Computed values

[HSE06+D3] monoclinic TiZr2HfSe8 in C2/m, monoclinic: theoretical electronic band gap = 0.7 eV
[DFT (LDA)] tetragonal Ge (germanium) in P4_2/mnm, tetragonal, (100) facet, 11.2 Å film with H-terminated surfaces: theoretical electronic band gap = 1.6 eV